Computed values

According to DFT-r2SCAN, Ta4BS5 (C2/m) (remark: metallic, and in good metals electrons carry most of the heat) has a Pugh's ductility index (B/G) of 1.42, a compressional wave velocity of 4.62 km s⁻¹, a transverse acoustic velocity of 2.78 km s⁻¹, an average acoustic velocity of 3.08 km s⁻¹, a Debye temperature (Θ$_{D}$) of 352 K and an amorphous limit of the lattice thermal conductivity of 0.84 W/m-K.

At the r2SCAN+rVV10 level, rhombohedral LaYTeS (R3m) (remark: metallic, and in good metals electrons carry most of the heat) shows a Pugh's ductility index (B/G) of 1.77, a compressional wave velocity of 4.72 km s⁻¹, a transverse acoustic velocity of 2.68 km s⁻¹, an average acoustic velocity of 2.98 km s⁻¹, a Debye temperature (Θ$_{D}$) of 295 K and an amorphous limit of the lattice thermal conductivity of 0.62 W/m-K.

According to DFT-r2SCAN, Nb5S2 (C2/c) (remark: metallic, and in good metals electrons carry most of the heat) has a Pugh's ductility index (B/G) of 3.31, a compressional wave velocity of 5.91 km s⁻¹, a transverse acoustic velocity of 2.74 km s⁻¹, an average acoustic velocity of 3.09 km s⁻¹, a Debye temperature (Θ$_{D}$) of 362 K and an amorphous limit of the lattice thermal conductivity of 0.98 W/m-K.

According to r2SCAN+U, Ba2YFeO5 (P21/c) has a Pugh's ductility index (B/G) of 1.90, a compressional wave velocity of 4.93 km s⁻¹, a transverse acoustic velocity of 2.74 km s⁻¹, an average acoustic velocity of 3.05 km s⁻¹, a Debye temperature (Θ$_{D}$) of 355 K and an amorphous limit of the lattice thermal conductivity of 0.89 W/m-K.

At the DFT-r2SCAN level, V4CN (P21/c) (remark: metallic, and in good metals electrons carry most of the heat) shows a Pugh's ductility index (B/G) of 1.78, a compressional wave velocity of 8.76 km s⁻¹, a transverse acoustic velocity of 4.97 km s⁻¹, an average acoustic velocity of 5.52 km s⁻¹, a Debye temperature (Θ$_{D}$) of 750 K and an amorphous limit of the lattice thermal conductivity of 2.2 W/m-K.

At the DFT-r2SCAN level, c-Hf$_{3}$N$_{4}$ shows a Pugh's ductility index (B/G) of 1.85, a compressional wave velocity of 5.35 km s⁻¹, a transverse acoustic velocity of 3.00 km s⁻¹, an average acoustic velocity of 3.34 km s⁻¹, a Debye temperature (Θ$_{D}$) of 450 K and an amorphous limit of the lattice thermal conductivity of 1.3 W/m-K.

At the DFT-r2SCAN level, Sr4Pd2Au (Cm) (remark: metallic, and in good metals electrons carry most of the heat) shows a Pugh's ductility index (B/G) of 2.05, a compressional wave velocity of 3.10 km s⁻¹, a transverse acoustic velocity of 1.69 km s⁻¹, an average acoustic velocity of 1.88 km s⁻¹, a Debye temperature (Θ$_{D}$) of 177 K and an amorphous limit of the lattice thermal conductivity of 0.36 W/m-K.

At the DFT-r2SCAN level, monoclinic AgZn$_{2}$WO$_{6}$ (C2/m) shows a Pugh's ductility index (B/G) of 2.68, a compressional wave velocity of 5.19 km s⁻¹, a transverse acoustic velocity of 2.59 km s⁻¹, an average acoustic velocity of 2.91 km s⁻¹, a Debye temperature (Θ$_{D}$) of 376 K and an amorphous limit of the lattice thermal conductivity of 1.1 W/m-K.